orthorhombic BeCd$_{3}$Te$_{2}$Se$_{2}$ (Cmm2) by PBEsol+D3(BJ) → hole effective mass (harmonic mean over directions) 0.531 m_0, Hill-averaged shear modulus G$_{H}$ 18.38 GPa, E$_{VRH}$ 49.67 GPa, Γ-point frequency of the computational cell's topmost phonon branch 452.3 1/cm, Poisson's ratio (Voigt–Reuss–Hill average) 0.351, polycrystalline longitudinal sound velocity 3.693 km/s
RbMgBi (P4/nmm) by mBEEF → hole effective mass (harmonic mean over directions) 0.431 m_0
monoclinic Cu$_{2}$CrScO$_{4}$ (C2/m) by DFT-PBEsol (remark: doubtful) → hole effective mass (harmonic mean over directions) 5.809 m_0
monoclinic BaCuAgO$_{2}$ (C2/c) by optB86b-vdW → hole effective mass (harmonic mean over directions) 0.880 m_0
monoclinic YAgGe$_{2}$S$_{4}$ (P2/m) by TM → hole effective mass (harmonic mean over directions) 0.251 m_0
triclinic Sr$_{4}$Zr$_{3}$PbO$_{12}$ (P$\bar{1}$) by DFT-PBEsol (remark: doubtful) → hole effective mass (harmonic mean over directions) 2.972 m_0
TiSi3C4 (P3m1) by rSCAN → hole effective mass (harmonic mean over directions) 0.704 m_0
AuBa2N (R3m) by DFT-r2SCAN → hole effective mass (harmonic mean over directions) 1.202 m_0
triclinic SrPtSe$_{6}$ (P$\bar{1}$) by DFT-PBEsol → hole effective mass (harmonic mean over directions) 0.421 m_0, Hill-averaged shear modulus G$_{H}$ 10.93 GPa, E$_{VRH}$ 28.58 GPa, Poisson's ratio (Voigt–Reuss–Hill average) 0.308, polycrystalline longitudinal sound velocity 2.740 km/s
Ti2SiGeO8 (I-4m2) by DFT-PBEsol → hole effective mass (harmonic mean over directions) 2.015 m_0, Hill-averaged shear modulus G$_{H}$ 90.20 GPa, E$_{VRH}$ 239.1 GPa, C$_{11}$ 363.2 GPa, C$_{12}$ 122.4 GPa
monoclinic K$_{2}$Cd$_{2}$SnTe$_{4}$ (C2/m) by DFT-PBEsol (remark: doubtful) → hole effective mass (harmonic mean over directions) 0.531 m_0
monoclinic ordered CdAs$_{0.75}$P$_{1.25}$ (P2) by DFT-r2SCAN (remark: doubtful) → hole effective mass (harmonic mean over directions) 0.671 m_0
monoclinic MgAl$_{2}$SeS$_{3}$ (Cm) by DFT-PBEsol (remark: doubtful) → hole effective mass (harmonic mean over directions) 0.892 m_0
rhombohedral SrAg$_{6}$F$_{8}$ (R$\bar{3}$) by DFT-r2SCAN (remark: doubtful: it relaxed to a cell whose proportions differ from the given one's by over 8%) → hole effective mass (harmonic mean over directions) 6.521 m_0, Hill-averaged shear modulus G$_{H}$ 6.60 GPa, E$_{VRH}$ 19.12 GPa, C$_{11}$ 71.55 GPa, C$_{12}$ 57.87 GPa
MgHgSn2P4 (I-4) by HSEsol → hole effective mass (harmonic mean over directions) 0.275 m_0
rhombohedral ordered Mg$_{0.4}$Zn$_{0.6}$Se (R3m) by DFT-r2SCAN → hole effective mass (harmonic mean over directions) 0.411 m_0
monoclinic InPS$_{2}$Se$_{2}$ (C2) by TM → hole effective mass (harmonic mean over directions) 0.690 m_0
monoclinic CdInGaSe$_{2}$Te$_{2}$ (C2) by DFT-PBEsol → hole effective mass (harmonic mean over directions) 0.197 m_0, Hill-averaged shear modulus G$_{H}$ 15.73 GPa, E$_{VRH}$ 40.24 GPa, Γ-point frequency of the computational cell's topmost phonon branch 235.2 1/cm, CdGa$_{2}$Se$_{2}$Te$_{2}$–CdIn$_{2}$Se$_{2}$Te$_{2}$ mixing energy (C2 endmembers as reference) 1.041 meV atom⁻¹, Poisson's ratio (Voigt–Reuss–Hill average) 0.279
trigonal CaMg$_{5}$P$_{4}$ (P$\bar{3}$m1) by r²SCAN+D3(BJ)-ATM → hole effective mass (harmonic mean over directions) 0.361 m_0
monoclinic ordered Sc$_{0.5}$In$_{0.5}$WN$_{3}$ (Pm) by MGGAC (remark: doubtful) → hole effective mass (harmonic mean over directions) 0.883 m_0
monoclinic SnSi$_{5}$ (C2/m) by DFT-PBEsol (remark: doubtful: the gap is so narrow that the bands may be inverted) → hole effective mass (harmonic mean over directions) 0.186 m_0
SrTaNO2 (Ima2) by DFT-PBEsol → hole effective mass (harmonic mean over directions) 0.474 m_0
orthorhombic Fr$_{2}$TlIn$_{3}$Cl$_{6}$ (Amm2) by DFT-r2SCAN → hole effective mass (harmonic mean over directions) 0.758 m_0
rhombohedral KTlGe$_{2}$Br$_{6}$ (R3) by DFT-PBEsol → hole effective mass (harmonic mean over directions) 0.139 m_0, Hill-averaged shear modulus G$_{H}$ 5.77 GPa, E$_{VRH}$ 14.35 GPa, C$_{11}$ 19.20 GPa, C$_{12}$ 9.20 GPa
monoclinic SnTaNbS$_{5}$O (Cm) by DFT-r2SCAN (remark: doubtful: the gap is so narrow that the bands may be inverted) → hole effective mass (harmonic mean over directions) 0.384 m_0
rhombohedral ScGeSbS$_{4}$ (R3m) by rVV10 → hole effective mass (harmonic mean over directions) 0.453 m_0, Hill-averaged shear modulus G$_{H}$ 23.27 GPa, E$_{VRH}$ 58.33 GPa, C$_{11}$ 93.30 GPa, C$_{12}$ 32.65 GPa
monoclinic Hf$_{2}$N$_{2}$AtBr (C2/c) by r²SCAN+D3(BJ) → hole effective mass (harmonic mean over directions) 0.463 m_0, Γ-point frequency of the computational cell's topmost phonon branch 790.3 1/cm, HfNAt–HfNBr mixing energy (Pmmn endmembers as reference) -5.599 meV atom⁻¹
tetragonal Cs$_{2}$TaOCl$_{5}$ (I4mm) by DFT-r2SCAN → hole effective mass (harmonic mean over directions) 2.011 m_0
Cs6AgAu3I2 (I4mm) by AM05 → hole effective mass (harmonic mean over directions) 0.382 m_0, Cs$_{3}$Au$_{2}$I–Cs$_{3}$Ag$_{2}$I mixing energy (P4/mmm endmembers as reference) 1.826 meV atom⁻¹
rhombohedral ordered In$_{0.4}$Ga$_{0.4}$Al$_{0.2}$As (R3m) by DFT-r2SCAN → hole effective mass (harmonic mean over directions) 0.093 m_0
trigonal Zr$_{2}$HfS$_{2}$Se$_{4}$ (P3m1) by TASK → hole effective mass (harmonic mean over directions) 0.332 m_0
tetragonal Ca$_{4}$AsSbO (I4mm) by PBEsol+D3 → hole effective mass (harmonic mean over directions) 0.275 m_0, Hill-averaged shear modulus G$_{H}$ 38.62 GPa, E$_{VRH}$ 94.12 GPa, C$_{11}$ 128.1 GPa, C$_{12}$ 28.20 GPa